Simulation summary

a-HfO₂ with a surface OH coverage of 6.7 per nm², H2O adsorbed on a full inhibitor layer of 1-octanethiol (bound by OctSH + OH* → C8H17S* + H2O; 4.2 per nm²), slab cell with a surface area of 1.19 nm² by transition-state theory on optB88-vdW//r2SCAN+rVV10 (remark: r2SCAN+rVV10 missed its lab check on layers' densities and losses; one patch of a glass that a learned potential made) → Arrhenius parameter E_a of molecular desorption at 250 °C 0.96 eV, log10 of the first-order rate constant for molecular desorption in s⁻¹ at 150 °C 5.2, log10 of the first-order rate constant for molecular desorption in s⁻¹ at 250 °C 7.4, log10 of the first-order rate constant for molecular desorption in s⁻¹ at 350 °C 8.9, log10 of the first-order rate constant for molecular desorption in s⁻¹ at 450 °C 9.9